Calculated properties

| Compound | Case | Method | Remark | Result |
|---|---|---|---|---|
| polar orthorhombic (Pca21) HfO2 with Y on 6.25% of the cation sites and compensating vacancies on 1.56% of the O sites | (001)-oriented film, ε = +3% (biaxial), one Hf30Y2O63 special quasirandom structure, monodomain, x1 along the long cell axis, x3 along P referenced to fluorite | LDA | not checked against measurements | piezoelectric constant d33,f of a clamped film (along its normal) -6.85 pm/V |
| polar orthorhombic (Pca21) Hf0.5Zr0.5O2 with Dy on 12.5% of the cation sites and compensating vacancies on 3.12% of the O sites | σ = 0, Hf14Zr14Dy4O62 SQS (one configuration), monodomain, direction 1 = longest axis, direction 3 = +P defined from the fluorite structure | LDA | not checked against measurements | piezoelectric constant d31 4.1 pm/V; piezoelectric constant d32 -3.7 pm/V; piezoelectric constant d15 4.8 pm/V; piezoelectric constant d24 14.0 pm/V |